Formula & Symmetry & Theory & Result \\
\hline
Al$_5$IrTi & No. 123 & PET-OMat-S (machine-learned potential) & elastic tensor component C$_{44}$ 67.34 GPa; Poisson's ratio ν$_H$ in the Hill approximation 0.274; speed of sound (longitudinal, polycrystalline) 6.174 km/s; transverse wave speed c$_T$ in a polycrystalline solid 3.445 km/s; Debye temperature Θ$_D$ from the average sound velocity 449.1 K \\
ScRbSe$_2$ & No. 164 & PET-OMAD-S (machine-learned potential) & elastic tensor component C$_{44}$ 22.93 GPa; Poisson's ratio ν$_H$ in the Hill approximation 0.258; speed of sound (longitudinal, polycrystalline) 4.040 km/s; transverse wave speed c$_T$ in a polycrystalline solid 2.306 km/s; Debye temperature Θ$_D$ from the average sound velocity 254.7 K \\
Hg$_6$BeTe$_7$ & No. 160 & PBEsol & elastic tensor component C$_{44}$ 13.73 GPa; Poisson's ratio ν$_H$ in the Hill approximation 0.349; speed of sound (longitudinal, polycrystalline) 2.872 km/s; transverse wave speed c$_T$ in a polycrystalline solid 1.383 km/s; Debye temperature Θ$_D$ from the average sound velocity 144.7 K \\
Pb$_5$SSe$_3$Te & No. 160 & PET-OMAD-S (machine-learned potential) & elastic tensor component C$_{44}$ 42.02 GPa; Poisson's ratio ν$_H$ in the Hill approximation 0.296; speed of sound (longitudinal, polycrystalline) 3.061 km/s; transverse wave speed c$_T$ in a polycrystalline solid 1.648 km/s; Debye temperature Θ$_D$ from the average sound velocity 178.7 K \\
InBPSb & No. 160 & MACE-MPA-0+D3(BJ) (machine-learned potential) & elastic tensor component C$_{44}$ 21.82 GPa; Poisson's ratio ν$_H$ in the Hill approximation 0.326; Vickers hardness (empirical model) 4.394 GPa; speed of sound (longitudinal, polycrystalline) 4.591 km/s; transverse wave speed c$_T$ in a polycrystalline solid 2.331 km/s; Debye temperature Θ$_D$ from the average sound velocity 279.4 K \\
TaNaN$_2$ & No. 166 & PET-OMAD-S (machine-learned potential) & elastic tensor component C$_{44}$ 50.74 GPa; Poisson's ratio ν$_H$ in the Hill approximation 0.222; speed of sound (longitudinal, polycrystalline) 5.653 km/s; transverse wave speed c$_T$ in a polycrystalline solid 3.381 km/s; Debye temperature Θ$_D$ from the average sound velocity 488.7 K \\
Pb$_5$SSe$_4$ & No. 139 & MACE-MPA-0 (machine-learned potential) & elastic tensor component C$_{44}$ 14.29 GPa; Poisson's ratio ν$_H$ in the Hill approximation 0.286; speed of sound (longitudinal, polycrystalline) 3.089 km/s; transverse wave speed c$_T$ in a polycrystalline solid 1.689 km/s; Debye temperature Θ$_D$ from the average sound velocity 181.2 K \\
Mo$_4$W$_2$TaAg & No. 123 & PET-MAD-S 1.6 (machine-learned potential) & elastic tensor component C$_{44}$ 93.92 GPa; Poisson's ratio ν$_H$ in the Hill approximation 0.309; speed of sound (longitudinal, polycrystalline) 4.956 km/s; transverse wave speed c$_T$ in a polycrystalline solid 2.604 km/s; Debye temperature Θ$_D$ from the average sound velocity 343.1 K \\
CaBaOS & No. 186 & SevenNet-l3i5 (machine-learned potential) & elastic tensor component C$_{44}$ 18.33 GPa; Poisson's ratio ν$_H$ in the Hill approximation 0.340; speed of sound (longitudinal, polycrystalline) 4.398 km/s; transverse wave speed c$_T$ in a polycrystalline solid 2.166 km/s; Debye temperature Θ$_D$ from the average sound velocity 242.8 K \\
Rb3KS2 & P-4m2 & SevenNet-l3i5+D3(BJ) (machine-learned potential) & elastic tensor component C$_{44}$ 4.86 GPa; Poisson's ratio ν$_H$ in the Hill approximation 0.334; speed of sound (longitudinal, polycrystalline) 3.119 km/s; transverse wave speed c$_T$ in a polycrystalline solid 1.558 km/s; Debye temperature Θ$_D$ from the average sound velocity 156.0 K \\
TaAu$_3$Te$_4$ & No. 215 & PBEsol & elastic tensor component C$_{44}$ 15.85 GPa; Poisson's ratio ν$_H$ in the Hill approximation 0.263; speed of sound (longitudinal, polycrystalline) 2.426 km/s; transverse wave speed c$_T$ in a polycrystalline solid 1.376 km/s; Debye temperature Θ$_D$ from the average sound velocity 146.9 K \\
SnMgN$_2$ & No. 122 & PET-MAD-S 1.6 (machine-learned potential) & elastic tensor component C$_{44}$ 105.9 GPa; Poisson's ratio ν$_H$ in the Hill approximation 0.281; speed of sound (longitudinal, polycrystalline) 6.595 km/s; transverse wave speed c$_T$ in a polycrystalline solid 3.641 km/s; Debye temperature Θ$_D$ from the average sound velocity 501.1 K \\
WNbAl10 & P312 & PET-OMat-S (machine-learned potential) & elastic tensor component C$_{44}$ 106.4 GPa; Poisson's ratio ν$_H$ in the Hill approximation 0.176; speed of sound (longitudinal, polycrystalline) 6.960 km/s; transverse wave speed c$_T$ in a polycrystalline solid 4.365 km/s; Debye temperature Θ$_D$ from the average sound velocity 569.9 K \\
AgLiB$_2$Se$_4$ & No. 82 & MACE-MPA-0 (machine-learned potential) & elastic tensor component C$_{44}$ 30.59 GPa; Poisson's ratio ν$_H$ in the Hill approximation 0.348; speed of sound (longitudinal, polycrystalline) 4.329 km/s; transverse wave speed c$_T$ in a polycrystalline solid 2.091 km/s; Debye temperature Θ$_D$ from the average sound velocity 263.0 K \\
MgPd$_2$Hf & No. 194 & PET-MAD-S 1.6 (machine-learned potential) & elastic tensor component C$_{44}$ 29.07 GPa; Poisson's ratio ν$_H$ in the Hill approximation 0.349; speed of sound (longitudinal, polycrystalline) 4.159 km/s; transverse wave speed c$_T$ in a polycrystalline solid 2.002 km/s; Debye temperature Θ$_D$ from the average sound velocity 258.1 K \\
Mg3ZnSe4 & R-3m & PET-OMat-S (machine-learned potential) & elastic tensor component C$_{44}$ 27.88 GPa; Poisson's ratio ν$_H$ in the Hill approximation 0.284; speed of sound (longitudinal, polycrystalline) 4.672 km/s; transverse wave speed c$_T$ in a polycrystalline solid 2.564 km/s; Debye temperature Θ$_D$ from the average sound velocity 310.7 K \\